rev-vdW-DF2 run on pristine (110) facet of W, ordered monolayer of the phosphonic acid C11H25O3P (R-PO(OH)2 → RPO3H* + ½ H2, R = undecyl), 1-molecule cell, 3.54 molecules/nm² (remark: this kind of calculation missed its lab check; such changes were mostly too negative) finished: ΔWF upon coating = -2.03 eV
optB88-vdW on rev-vdW-DF2 geometries run on bare Ru(0001), ordered monolayer of the thiol C12H23F3S (R-SH → RS* + ½ H2, R = 12,12,12-trifluorododecyl), 3.17 molecules per nm², 1 per cell (remark: this kind of calculation missed its lab check; such changes were mostly too negative; noisy by about 0.05 eV) finished: ΔWF upon coating = -0.24 eV
BEEF-vdW on rev-vdW-DF2 geometries run on bare anatase TiO2(101), ordered monolayer of the alcohol C12H26O (R-OH → RO* + H*, R = dodecyl, H* on a surface anion), 2.58 molecules per nm², 1 per cell (remark: this kind of calculation missed its lab check; such changes were mostly too negative; protons moved, so the layer isn't quite the equation's product) finished: work function shift ΔΦ on coating (vacuum-level step, excluding band bending) = -1.36 eV
BEEF-vdW on rev-vdW-DF2 geometries run on Al₂O₃(0001) (α phase, clean surface), ordered monolayer of the phosphonic acid C12H27O3P (R-PO(OH)2 → RPO3H* + H*, R = dodecyl, H* on a surface anion), 1-molecule cell, 2.56 molecules/nm² (remark: this kind of calculation missed its lab check; such changes were mostly too negative; protons moved, so the layer isn't quite the equation's product; includes a rearrangement of the surface) finished: work function shift ΔΦ on coating (vacuum-level step, excluding band bending) = -0.26 eV
optB88-vdW on rev-vdW-DF2 geometries run on pristine (111) face of Cu₂O, ordered monolayer of the thiol C11H24S (R-SH → RS* + H*, R = undecyl, H* on a surface anion), 3-molecule cell, 4.84 molecules/nm² (remark: this kind of calculation missed its lab check; such changes were mostly too negative; a non-stoichiometric surface may be more stable; the molecules pull a cation off the surface, and may etch it) finished: work function shift ΔΦ on coating (vacuum-level step, excluding band bending) = -1.63 eV
optB88-vdW on rev-vdW-DF2 geometries run on pristine (111) facet of Cu, ordered monolayer of the carboxylic acid C3H6O2 (R-COOH → RCOO* + ½ H2, R = ethyl), 2-molecule cell, 5.21 molecules/nm² (remark: this kind of calculation missed its lab check; such changes were mostly too negative; noisy by about 0.05 eV) finished: ΔWF upon coating = -0.98 eV
optB88-vdW on rev-vdW-DF2 geometries run on pristine (111) facet of Au, ordered monolayer of the phosphonic acid C8H19O3P (R-PO(OH)2 → RPO3H* + ½ H2, R = octyl), 2-molecule cell, 3.92 molecules/nm² (remark: this kind of calculation missed its lab check; such changes were mostly too negative; noisy by about 0.05 eV; without the herringbone reconstruction) finished: ΔWF upon coating = -0.65 eV
r2SCAN+rVV10 on rev-vdW-DF2 geometries run on bare monoclinic HfO2(001), ordered monolayer of the thiol C6H6S (R-SH → RS* + H*, R = phenyl, H* on a surface anion), 3.79 molecules per nm², 2 per cell (remark: this kind of calculation missed its lab check; such changes were mostly too negative) finished: work function shift ΔΦ on coating (vacuum-level step, excluding band bending) = -1.28 eV
optB88-vdW on rev-vdW-DF2 geometries run on pristine (110) facet of Mo, ordered monolayer of the phosphonic acid C10H6F17O3P (R-PO(OH)2 → RPO3* + H2, R = 1H,1H,2H,2H-perfluorodecyl), 1-molecule cell, 2.86 molecules/nm² (remark: this kind of calculation missed its lab check; such changes were mostly too negative; noisy by about 0.05 eV) finished: ΔWF upon coating = -0.81 eV
r2SCAN+rVV10 on rev-vdW-DF2 geometries run on pristine (111) facet of Rh, ordered monolayer of the thiol C4H10S (R-SH → RS* + ½ H2, R = butyl), 2-molecule cell, 4.6 molecules/nm² (remark: this kind of calculation missed its lab check; such changes were mostly too negative) finished: ΔWF upon coating = -1.67 eV
r2SCAN+rVV10 on rev-vdW-DF2 geometries run on pristine (100) face of TiN, ordered monolayer of the carboxylic acid C7H6O2 (R-COOH → RCOO* + ½ H2, R = phenyl), 2-molecule cell, 4.48 molecules/nm² (remark: this kind of calculation missed its lab check; such changes were mostly too negative) finished: ΔWF upon coating = -0.08 eV
r2SCAN+rVV10 on rev-vdW-DF2 geometries run on pristine (0001) facet of Co, ordered monolayer of the phosphonic acid C4H11O3P (R-PO(OH)2 → RPO3* + H2, R = butyl), 1-molecule cell, 4.76 molecules/nm² (remark: this kind of calculation missed its lab check; such changes were mostly too negative) finished: ΔWF upon coating = -1.89 eV
BEEF-vdW on rev-vdW-DF2 geometries run on unmodified WO₃(001) in the monoclinic phase, ordered monolayer of the phosphonic acid C2H7O3P (R-PO(OH)2 → RPO3H* + H*, R = ethyl, H* on a surface anion), 1-molecule cell, 1.84 molecules/nm² (remark: this kind of calculation missed its lab check; such changes were mostly too negative; protons moved, so the layer isn't quite the equation's product) finished: work function shift ΔΦ on coating (vacuum-level step, excluding band bending) = -1.17 eV